Calculated properties

crystal & case & theory & remark & log10 of the reactive sticking coefficient at 300 °C, neglecting site blocking by the layer \\
\hline
reaction chd* → cyclo[CH2CHCHCHCHCH]* + H* on Ru(0001) precovered with 1.3 dmbd per nm² & 1.59 nm² cell, chd: 1,3-cyclohexadiene, dmbd: 2,3-dimethylbutadiene & harmonic transition-state theory on RPBE//rev-vdW-DF2 & any barrier to entering the layer is left out; may be too fast, as any rise to the separated fragments isn't counted & -2.5 \\
MoOCl$_{3}$* dissociation to MoOCl$_{2}$* + Cl* on Cl/Mo(110) with an initial coverage of 8.0 Cl atoms/nm² & simulation cell of 1.12 nm² in the surface plane & harmonic transition-state theory on r2SCAN+rVV10//rev-vdW-DF2 & the same calculation in rev-vdW-DF2 missed its lab check on clean surfaces' barriers; the barrier may be too high, as the path starts above the reactants' lowest state; may be too fast, as any rise to the separated fragments isn't counted & -6.1 \\
decomposition of surface-bound HCN to surface-bound CH and N on Si-terminated NbSi$_{2}$(10$\bar{1}$2) bearing an N precoverage of 2.0 per nm² & simulation cell of 1.53 nm² in the surface plane & harmonic transition-state theory on RPBE//rev-vdW-DF2 & the surface itself rearranges; the search may have missed a lower arrangement of the layer; any barrier to entering the layer is left out & -2.5 \\
reaction H$_{2}$* → 2 H* on Si-terminated CoSi$_{2}$(111) precovered with 9.9 Cl per nm² & simulation cell of 1.12 nm² in the surface plane & harmonic transition-state theory on optB88-vdW//rev-vdW-DF2 & the same calculation in rev-vdW-DF2 missed its lab check on clean surfaces' barriers; the layer has a lower arrangement that the search missed; the barrier may be too high, as the path starts above the reactants' lowest state; the surface itself rearranges; counts from the reactant's rearranged layer; the top may be too high, as its layer is in a higher form than the reactant's; may include a further rebuilding of the surface; DFT didn't follow the whole path & -14.8 \\